Formula & Symmetry & System & Functional & Calculated E_g [eV] \\
\hline
C₄H₅N₃O₂ & No. 1 & at 4.5 GPa & RS-DDH & 4.0 \\